Within mTASK, the (010) surface plane of RbHg$_2$InTe$_4$ (space group I222, orthorhombic) (t$_{film}$ = 4.4 Å) is found to have an ionization energy of 5.55 eV. The (010) surface plane of CaAl$_2$O$_4$ (space group P2$_1$/m, monoclinic) (t$_{film}$ = 3.8 Å) was studied in DFT-HSE06, where its ionization energy equals 6.37 eV. Within DFT (LDA), a two-dimensional structure of BSe (space group R$\bar{3}$m, rhombohedral) (2L) is found to have an ionization energy of 5.41 eV. A two-dimensional structure of InGa$_3$Se$_3$S was studied in DFT-HSE06, where its ionization energy equals 6.41 eV. The (110) surface plane of chalcopyrite BeGeAs$_2$ (t$_{film}$ = 3.8 Å) was studied in DFT-r2SCAN, where its ionization energy equals 5.59 eV. A two-dimensional structure of InSiTe$_3$ (space group C2/m, monoclinic) (1-layer) was studied in TM, where its ionization energy equals 5.29 eV. A two-dimensional structure of Zr$_2$Sn$_3$S$_3$Se$_7$ (space group Cm, monoclinic) (1-layer) was studied in HSE06+D3(BJ) (remark: doubtful: this k-mesh is coarse for a metal), where its ionization energy equals 6.47 eV. The (100) surface plane of Ag$_2$GaBO$_4$ (space group I$\bar{4}$, tetragonal) (t$_{film}$ = 9.7 Å) was studied in DFT-r2SCAN, where its ionization energy equals 5.59 eV. Within optB86b-vdW, the (110) surface plane of Cu$_2$SnS$_2$Se (space group Cmc2$_1$, orthorhombic) (t$_{film}$ = 11.6 Å) is found to have an ionization energy of 5.10 eV. A two-dimensional structure of InSnSe$_3$ was studied in DFT-PBEsol, where its ionization energy equals 5.72 eV. Within r2SCAN+D3(BJ)-ATM+SOC, the (11-20) surface of Al2PSb (space group R3m) (4.1 Å film) is found to have an ionization energy of 5.71 eV. A two-dimensional structure of NaTaOCl$_4$ (space group C2/m, monoclinic) (1-layer) was studied in r2SCAN+D3(BJ), where its ionization energy equals 8.25 eV. Within DFT-HSE06, the (110) surface of LaY4As5 (space group C2/m) (7.8 Å film) (remark: doubtful: this k-mesh is coarse for a metal) is found to have an ionization energy of 4.29 eV. The (010) surface plane of CaWO$_4$ (space group P2/c, monoclinic) (t$_{film}$ = 5.8 Å) was studied in DFT-PBEsol, where its ionization energy equals 7.56 eV. Within HSEsol, the (010) surface plane of CsMgTlTe$_2$ (space group C2/m, monoclinic) (t$_{film}$ = 7.0 Å) is found to have an ionization energy of 4.46 eV. Within DFT-HSE06, a film, in (101) orientation, of CdO (thickness ~10 Å, Mg replacing the outermost Cd atoms) is found to have an ionization energy of 6.22 eV.